Simulation summary

When Mg3Hf4Zr2 (P-1) (at 4 GPa) is calculated with DFT-r2SCAN, the longest center-to-vertex distance in the Mg coordination polyhedron is 3.184 Å and the volumetric strain is -4.573 %.

When Sn2SiGe3 (P3m1) is calculated with DFT (LDA), the volume per atom is 25.4 Å^3/atom.